Simulation summary

crystal	symmetry	system	theory	volume [Å^3/atom]
sodium lithium molybdenum fluoride (NaLi2MoF6)	R-3, No. 148	-1.5% uniaxial strain along [0001]	MACE-MPA-0 (machine-learned potential)	12.9
ordered Mg0.8Zn0.2O	Immm, No. 71	at 2 GPa	TM	9.3
TiGa2Al intermetallic	I4/mmm, No. 139	-	PBEsol	15.2
BaPtAl3 intermetallic	I4mm, No. 107	-	PBEsol	21.7
BaTiAs2O8	C2/m, No. 12	-	r2SCAN	14.8
magnesium lanthanum mercury phosphide (Mg2LaHgP3)	P63/mmc, No. 194	+1.2% uniaxial strain along [11-20]	LDA	23.4
BiSbSe2Te	P21/m, No. 11	at 3 GPa	BEEF-vdW	29.3
In2TeN	P4/mmm	-	PET-OMAD-S (machine-learned potential)	22.1
lanthanum yttrium oxide (La3YO)	Pm-3m, No. 221	-	r2SCAN+SOC	28.0
RbTaF3	Pm-3m	-	PBEsol	15.8
ordered MgP0.5As1.5	Cmc21, No. 36	-	HSE06	24.3
HfTi2S5Se	P3m1, No. 156	-	rVV10	21.2
GaAlB2N4	Amm2, No. 38	-2.25% biaxial strain in the (001) plane	PBEsol	8.0
Ni3Cu intermetallic	R-3m, No. 166	-	r2SCAN	10.7
Zr3TaC2N2	R-3m	+3% biaxial strain in the (0001) plane	PET-OMat-S (machine-learned potential)	12.6
Zn2Cd2Se3Te	Pm	-	AM05	27.3
SrZnAg intermetallic	P-6m2, No. 187	-	r2SCAN	26.1
CaPbF6	R-3	-	PBEsol	12.6
ordered HgSe0.75Te0.25	R3m, No. 160	-	PET-OMat-S (machine-learned potential)	32.3
GeO	Pca21, No. 29	-	rVV10	16.9
SnPb5SiC	I-4, No. 82	-	HSE12s	30.6
magnesium lead tin telluride (MgPb2Sn2Te5)	Imm2, No. 44	-	PBEsol	31.1
lutetium scandium indium oxide (Lu2ScInO)	P4/mmm, No. 123	-	optB88-vdW	19.2
Pd4SnBi	F-43m	-	HSE06	18.4